Calculated properties

Crystal; Space group; Case; Functional; Remark; Result
O-precovered Ru(0001) (0.25 ML, hcp sites, 2×2); -; C atom (bonded to 2 H, O and C) of intact adsorbed EtOH, surface coverage 0.99 nm⁻²; r²SCAN ΔSCF on r²SCAN+rVV10 geometries; not checked against measurements; "core-level C 1s binding-energy shift (relative to C bonded to 2 H, O and C in gaseous EtOH, after adding the adsorbate-free surface's work function) -0.70 eV; initial-state part of the C 1s shift (relative to C bonded to 2 H, O and C in gaseous EtOH, after adding the adsorbate-free surface's work function) 1.47 eV; final-state (screening) part of the C 1s shift (relative to C bonded to 2 H, O and C in gaseous EtOH, after adding the adsorbate-free surface's work function) -2.17 eV"
2H-WSe2; P63/mmc; interstitial Ru; DD-RSH-CAM; "a lower state may be missing; a charge may not be stable; this method missed its lab check"; "highest stable charge 2 e; lowest stable charge -2 e"
clean (111)-oriented platinum surface; -; one impact of a neutral 6.8 eV Xe atom, target at 0 K, bombarded at 45° to the normal, line of incidence 1.37 and 0.74 Å from two Pt atoms in the top surface plane, depth zero at the highest host atom, negative on the vacuum side; r²SCAN molecular dynamics; one trajectory, not a mean; "distance from the projectile to its nearest atom (at 1.3 fs) 4.45 Å; distance from the projectile to its nearest atom (at 24 fs) 4.00 Å; distance from the projectile to its nearest atom (at 44.4 fs) 3.67 Å; distance from the projectile to its nearest atom (at 64.9 fs) 3.21 Å; distance from the projectile to its nearest atom (at 85.6 fs) 2.64 Å; distance from the projectile to its nearest atom (at 107.9 fs) 2.20 Å"
Ti(HCl)(NH)* formation from Ti(NH2)Cl* on N/Ti-terminated TiN(100); -; -; harmonic transition-state theory on RPBE//rev-vdW-DF2; -; "log10 of the forward rate constant in s⁻¹ (200 °C) -15.1; log10 of the forward rate constant in s⁻¹ (300 °C) -9.8; log10 of the forward rate constant in s⁻¹ (400 °C) -6.2; log10 of the backward rate constant in s⁻¹ (300 °C) 12.5"